Calculated properties

| formula | system | method | remark | result |
|---|---|---|---|---|
| amorphous indium gallium zinc oxide with an atomic ratio of In:Ga:Zn = 1:3:6 | Zn atom (bonded to 4 O; 3.77 Å from the defect) at an O vacancy holding one H (charge +1; as H on metal; the missing O was bonded to 1 In, 1 Ga and 2 Zn; nearest metals Ga at 1.9 Å, Zn at 2.0 Å, Zn at 2.4 Å, In at 2.8 Å and Zn at 3.6 Å) | LAK on r2SCAN geometries | such values missed their lab check; a learned potential made the glass | C_Q(⁶⁷Zn) -15.9 MHz |
| amorphous In-Ga-Zn oxide (In:Ga:Zn = 2:2:1) | Zn atom (bonded to 4 O at 1.89 to 1.99 Å), defect-free, quenched sample 6 | r2SCAN with semicore states | such values missed their lab check; a learned potential made the glass; the sign means little, as η is near 1 | C_Q(⁶⁷Zn) -12.7 MHz |
| amorphous indium gallium zinc oxide with an atomic ratio of In:Ga:Zn = 3:1:2 | Zn atom (bonded to 4 O at 1.90 to 2.05 Å) (the lower in coupling of 2 such), melt-quench model no. 4, without defects | LAK on r2SCAN geometries | such values missed their lab check; a learned potential made the glass; the sign means little, as η is near 1 | C_Q(⁶⁷Zn) -19.3 MHz |
| amorphous indium gallium zinc oxide with an atomic ratio of In:Ga:Zn = 5:1:6 | Zn atom (bonded to 4 O; to 5 O without the defect; 3.91 Å from the defect) at interstitial H (charge +1; as a hydroxyl; nearest metals Zn at 2.5 Å, Zn at 2.6 Å, In at 2.7 Å, In at 3.0 Å and Zn at 3.3 Å) | r²SCAN | such values missed their lab check; a learned potential made the glass | C_Q(⁶⁷Zn) 23.0 MHz; electric field gradient asymmetry parameter 0.88 |
| non-crystalline InGaZnO₄ | Zn atom (bonded to 5 O; 3.91 Å from the defect) at an O vacancy holding two H (charge 0; as two H on metals; the missing O was bonded to 3 In and 1 Ga; nearest metals Ga at 1.7 Å, In at 2.1 Å, In at 2.3 Å, In at 2.6 Å and Zn at 3.4 Å) | r²SCAN | such values missed their lab check; a learned potential made the glass | C_Q(⁶⁷Zn) 13.4 MHz; electric field gradient asymmetry parameter 0.70 |
| amorphous In-Ga-Zn oxide (In:Ga:Zn = 10:1:1) | Zn atom (bonded to 5 O; 2.34 Å from the defect) at an O vacancy holding two H (charge +2; as one H on metal and a hydroxyl; the missing O was bonded to 2 In, 1 Ga and 1 Zn; nearest metals In at 2.1 Å, Zn at 2.2 Å, In at 2.2 Å, Ga at 2.4 Å and Ga at 3.7 Å) | HSE06 on r2SCAN geometries | such values missed their lab check; a learned potential made the glass | C_Q(⁶⁷Zn) 10.6 MHz |
| amorphous indium gallium zinc oxide with an atomic ratio of In:Ga:Zn = 3:1:1 | Zn atom (bonded to 4 O; to 5 O without the defect; 2.57 Å from the defect) at an O vacancy holding one H (charge -1; as H on metal; the missing O was bonded to 2 In and 1 Zn; nearest metals In at 1.6 Å, In at 2.1 Å, In at 2.2 Å, Zn at 2.6 Å and Zn at 3.1 Å) | LAK on r2SCAN geometries | such values missed their lab check; a learned potential made the glass; it may ionize in a larger cell; metals trap two of the electrons, and in HSE06 such forms are almost never as stable as charge +1; the sign means little, as η is near 1 | C_Q(⁶⁷Zn) -23.6 MHz |
| amorphous ternary oxide containing indium and zinc in a mole ratio of 1 to 1 | Zn atom (bonded to 4 O; 3.37 Å from the defect) at an O vacancy holding one H (charge -1; as H on metal; the missing O was bonded to 1 In and 3 Zn; nearest metals Zn at 1.8 Å, Zn at 2.1 Å, In at 2.2 Å, Zn at 2.4 Å and Zn at 3.3 Å) | r²SCAN | such values missed their lab check; a learned potential made the glass; it may ionize in a larger cell; metals trap two of the electrons, and in HSE06 such forms are almost never as stable as charge +1 | C_Q(⁶⁷Zn) -11.1 MHz; electric field gradient asymmetry parameter 0.57 |